amorphous GaZnO_x (Ga/Zn = 1/1), O atom (bonded to 2 Ga and 1 Zn; 3.20 Å from the defect) at an O vacancy (charge +2; the missing O was bonded to 2 Ga and 1 Zn; nearest metals Ga at 1.9 Å, Ga at 2.0 Å, Zn at 2.2 Å, Zn at 3.1 Å and Ga at 3.2 Å)
functional: r2SCAN meta-GGA
remark: not checked against measurements; a learned potential made the glass; without the cell's charged background, about 0.2 eV higher per unit of positive charge; with the core hole its sign may differ
initial-state O 1s core-level shift (CLS) from the mean O binding energy in the defect-free film: -0.30 eV
O 1s binding energy shift in the initial-state approximation, relative to the same atom without the defect: 0.08 eV

4H-SiC, F(C), 4H polytype, charge +1, on the C site with 4 Si at 1.89 Å, atom: C with 4 Si at 1.86 to 1.91 Å, 3.2 Å from the defect
functional: PBEsol ΔSCF on r²SCAN geometries
remark: such values missed their lab check
C 1s core-level shift relative to the same site in the perfect crystal: 0.75 eV
C 1s core-level shift with respect to the site-averaged pristine bulk value: 0.72 eV

diamond cubic Si, Te(Si)–C(i) pair, charge +2
functional: r2SCAN meta-GGA
remark: such values missed their lab check; one k-point can split like atoms by about 0.3 eV; the frozen core may make Si's shifts 10 to 20% too large
initial-state chemical shift of the silicon 2p binding energy for one atom 1.1 Å from the centre of the defect, referenced to the perfect lattice: 0.78 eV
initial-state chemical shift of the silicon 2p binding energy for one atom 1.8 Å from the centre of the defect, referenced to the perfect lattice: 0.93 eV
initial-state chemical shift of the silicon 2p binding energy for one atom 2.7 Å from the centre of the defect, referenced to the perfect lattice: 0.41 eV
initial-state chemical shift of the silicon 2p binding energy for one atom 3.3 Å from the centre of the defect, referenced to the perfect lattice: 0.42 eV
initial-state chemical shift of the silicon 2p binding energy for one atom 3.5 Å from the centre of the defect, referenced to the perfect lattice: 0.75 eV
initial-state Si 2p BE shift vs. pristine bulk (one atom at 3.8 Å from the defect center, lower-valued of 2 distinct environments there): 1.11 eV

hydrogenated silicon-rich silicon nitride (SRN, a-SiN:H, H atomic fraction 13%) represented by Si52N56H16, reaction Si-Si + H2O → Si-OH + H-Si of one molecule with one Si-Si bond, at one 2.58 Å bond picked as typical, with the attacked Si bonded to 3 N and 1 Si, and the leaving Si to 3 N and 1 Si at angles of 100°, 117° and 123° to the bond
functional: r²SCAN on r²SCAN+rVV10 geometries
remark: barely checked against measurements; the glass is a bond-switching model; other bonds change too; probably about 0.2 eV too low, to judge by coupled cluster on molecules; the highest of 2 saddles
energy of the transition state with respect to the separated reactants (free molecule and glass): 1.87 eV
barrier height from the molecule's lowest-energy configuration adjacent to the bond: 1.42 eV

the gas-phase reaction TiI4 + NH3 → TiI3(NH2) + HI
functional: r²SCAN-D4//PBE0-D3(BJ)
remark: not checked against measurements
heat of reaction at 298 K (ΔH, negative if exothermic): 59.3 kJ/mol

substitutional Cu at a site 1.4 Å below the Mo(100) surface
functional: RPBE on rescaled rev-vdW-DF2 geometries
remark: the same calculation in rev-vdW-DF2 missed its lab check on pure metals
Cu-for-Mo substitution energy vs. solid copper and molybdenum: 1.25 eV
E_seg (vs. equivalent site 4.6 Å deep, negative when this site is preferred): -0.02 eV

amorphous SiO2 with 4.1 OH per nm², Cl atom (in ClHf; bonded to Hf) of the adsorbed product of the step O-H* + (O)2HfCl2* → (O)3HfCl* + HCl (earlier: HfCl4 binds at O-H and loses Cl as HCl, then the grafted group loses Cl as HCl to another O-H), coverage 0.69 per nm²
functional: r²SCAN on r²SCAN+rVV10 geometries
remark: one small patch, and a learned potential made the glass; the surface is metastable, as it has a lower form; the product may have lower forms
Bader effective charge of chlorine in the ground state: -0.63 e
Bader charge of Cl with the core hole (hole charge included): 0.12 e
number of electrons gained by the adsorbate on core-hole formation from Bader analysis, which overestimates the charge transfer: 0.26

cubic diamond (C), B(C), neutral, 1 unpaired electron
functional: DFT (PBEsol)
remark: its small supercell probably lowers the symmetry; rough, as its electronic state depends on the k-points; the force constants are rough; sensitive to a small gap between the defect's levels
minimum principal value of the onsite force-constant tensor Φii of the boron atom: 33.2 eV/Å²
intermediate principal on-site spring constant k_mid of boron: 36.6 eV/Å²
on-site IFC of B (stiffest axis): 36.8 eV/Å²

(-311) TB in β-Ga2O3
functional: DFT (PBEsol)
remark: not checked against measurements
excess energy of the grain boundary per unit area: 0.951 J/m2

amorphous Al2O3 with 7.2 OH/nm², isopropoxodimethylaluminium adsorbed on a full inhibitor layer of acetylacetone (enol) (bound by Hacac + OH* → C5H7O2* + H2O; 3.6 per nm²), 1.11 nm² cell, gas at 10 Pa
functional: transition-state theory on optB88-vdW//r²SCAN+rVV10
remark: not checked against measurements; one patch of a glass that a learned potential made; the slab has a lower form; with estimated vibrations
log10(θ) at adsorption-desorption equilibrium for the intact molecule, 250 °C, reactions ignored: -0.9

Hf(NMe2)4 adsorbed on bare GaN(10-10), coverage 0.55 per nm², intact
functional: r²SCAN+rVV10
remark: not checked against measurements
E_ads (negative for stable adsorption): -4.76 eV

monoclinic HfO2, oxygen vacancies, threefold O site, charge +2, no free-carrier scattering, 1e20 defects/cm³, 300 K, relaxation-time approximation
functional: HSE06 (partly with r²SCAN force constants) + T-matrix and Boltzmann transport
remark: the same calculation in r2SCAN missed its lab check on dopants that give free carriers; the defect's scattering is probably a little low; the host's anharmonic force constants fit less well than usual; a lower structure may have been missed; this charge state may not be the stable one
vibrational frequency below which modes carry 50% of the phonon heat flux: 2.1 THz
phonon MFP Λ at κ_cum/κL = 50%: 38 nm

amorphous In-Ga oxide (In:Ga = 1:2), In atom (neighbours O at 2.08, 2.09, 2.21, 2.27, 2.27 and 2.41 Å; nearest metal Ga at 3.09 Å; 4.67 Å from the defect) at an O vacancy (charge +1; the missing O was bonded to 1 In and 2 Ga; nearest metals In at 2.1 Å, Ga at 2.3 Å, Ga at 2.4 Å, In at 3.1 Å and Ga at 3.5 Å)
functional: r2SCAN meta-GGA
remark: not checked against measurements; a learned potential made the glass; this method's Ga and In couplings were 30 to 70% too small in two measured radicals; the isotropic part lacks core polarization; this form is never the stable one in HSE06
¹¹⁵In Fermi contact hyperfine coupling: 83.6 MHz
A_min(¹¹⁵In) (hyperfine principal value of smallest magnitude): 82.2 MHz
intermediate-magnitude principal value of the ¹¹⁵In hyperfine tensor: 82.8 MHz
strongest principal hyperfine coupling to the indium-115 nucleus: 85.6 MHz

wurtzite Al0.67Sc0.33N with Mg on 8.33% of the cation sites and Si on 8.33% of the cation sites, stress-free, one quasi-random Al24Sc16Si4Mg4N48 cell
functional: DFT-LDA
remark: the same calculation in r2SCAN+rVV10 missed its lab check
high-frequency dielectric constant perpendicular to the c axis: 5.39
high-frequency relative permittivity ε∞ along c: 5.71

gas-phase dissociative ionization e⁻ + SbH2(SiMe3) → SbH2 + SiMe3⁺ + 2 e⁻
functional: CCSD(T)//ωB97X-D3(BJ)
remark: not checked against measurements
thermodynamic threshold energy at 0 K: 8.83 eV

TiCl4 on clean MgO(100), coverage 0.71 per nm², intact
functional: r²SCAN+rVV10
remark: a bond of the surface opens
surface deformation energy: 1.56 eV
adsorbate contribution to the deformation energy: 2.70 eV
interaction energy of adsorbate and substrate frozen in their adsorbed geometries: -6.57 eV
E_ads,nl (nonlocal dispersion part of the adsorption energy): -0.46 eV
zero-point energy change upon adsorption (ΔZPE): 0.04 eV
highest harmonic wavenumber of the adsorbate: 749 cm^-1